Simulation summary

r2SCAN with HSE06's opening run on SiO2(amorphous)/HfO2(largely crystalline) with a layer of 75% Nd–25% In mixed oxide (remark: a learned potential made the glass; 4f levels left out) finished: theoretical slab gap = 4.591 eV
r2SCAN with HSE06's opening run on SiO2(amorphous)/HfO2(largely crystalline) with a layer of 50% Ge–50% Mo mixed oxide (remark: a learned potential made the glass) finished: theoretical slab gap = 3.257 eV
r2SCAN with HSE06's opening run on SiO2(amorphous)/HfO2(largely crystalline) with a layer of 50% Cs–50% Sc mixed oxide (remark: a learned potential made the glass) finished: theoretical slab gap = 4.598 eV
r2SCAN with HSE06's opening run on SiO2(amorphous)/HfO2(largely crystalline) with a layer of 75% U–25% Al mixed oxide (remark: a learned potential made the glass) finished: theoretical slab gap = 2.691 eV
r2SCAN with HSE06's opening run on amorphous SiO2/largely crystalline HfO2 with an oxide layer of 75% P and 25% In (remark: a learned potential made the glass) finished: theoretical slab gap = 4.467 eV
r2SCAN with HSE06's opening run on SiO2(amorphous)/HfO2(largely crystalline) with a layer of 50% Hg–50% Mo mixed oxide (remark: a learned potential made the glass) finished: theoretical slab gap = 2.700 eV
r2SCAN with HSE06's opening run on amorphous SiO2/largely crystalline HfO2 with an oxide layer of 50% Ag and 50% Sr, at 10.9×10¹⁴ cations/cm² (remark: a learned potential made the glass; this method failed its lab check) finished: theoretical slab gap = 3.206 eV
r2SCAN with HSE06's opening run on amorphous SiO2/largely crystalline HfO2 with an oxide layer of 75% Ti and 25% Sn (remark: a learned potential made the glass) finished: theoretical slab gap = 3.920 eV
r2SCAN with HSE06's opening run on SiO2(amorphous)/HfO2(largely crystalline) with a layer of 75% Lu–25% Ge mixed oxide (remark: a learned potential made the glass) finished: theoretical slab gap = 4.777 eV
r2SCAN with HSE06's opening run on amorphous SiO2/largely crystalline HfO2 with an oxide layer of 75% P and 25% Li (remark: a learned potential made the glass) finished: theoretical slab gap = 4.635 eV
r2SCAN with HSE06's opening run on SiO2(amorphous)/HfO2(largely crystalline) with a layer of 50% Mo–50% Ti mixed oxide (remark: a learned potential made the glass) finished: theoretical slab gap = 3.312 eV
r2SCAN with HSE06's opening run on SiO2(amorphous)/HfO2(largely crystalline) with a layer of 75% Ba–25% Ag mixed oxide (remark: a learned potential made the glass) finished: theoretical slab gap = 3.976 eV
r2SCAN with HSE06's opening run on SiO2(amorphous)/HfO2(largely crystalline) with a layer of 75% Rb–25% Ge mixed oxide (remark: a learned potential made the glass) finished: theoretical slab gap = 4.323 eV
r2SCAN with HSE06's opening run on amorphous SiO2/largely crystalline HfO2 with an oxide layer of 50% Ge and 50% Ra (remark: a learned potential made the glass) finished: theoretical slab gap = 4.483 eV
r2SCAN with HSE06's opening run on SiO2(amorphous)/HfO2(largely crystalline) with a layer of 50% Gd–50% Nb mixed oxide (remark: a learned potential made the glass; 4f levels left out) finished: theoretical slab gap = 4.031 eV
r2SCAN with HSE06's opening run on a-SiO2/largely crystalline HfO2 with a dipole layer of mixed oxide, 50% Ca plus 50% La, dosed at 3.6×10¹⁴ cations cm⁻² (remark: a learned potential made the glass; this method failed its lab check) finished: theoretical slab gap = 4.951 eV
r2SCAN with HSE06's opening run on amorphous SiO2/largely crystalline HfO2 with an oxide layer of 75% La and 25% Li (remark: a learned potential made the glass) finished: theoretical slab gap = 5.020 eV
r2SCAN with HSE06's opening run on SiO2(amorphous)/HfO2(largely crystalline) with a layer of 75% Ge–25% Ba mixed oxide (remark: a learned potential made the glass) finished: theoretical slab gap = 4.670 eV
r2SCAN with HSE06's opening run on amorphous SiO2/largely crystalline HfO2 with an oxide layer of 50% Ca and 50% Sn (remark: a learned potential made the glass) finished: theoretical slab gap = 3.854 eV
r2SCAN with HSE06's opening run on SiO2(amorphous)/HfO2(largely crystalline) with a layer of 75% Mo–25% Te mixed oxide (remark: a learned potential made the glass) finished: theoretical slab gap = 3.068 eV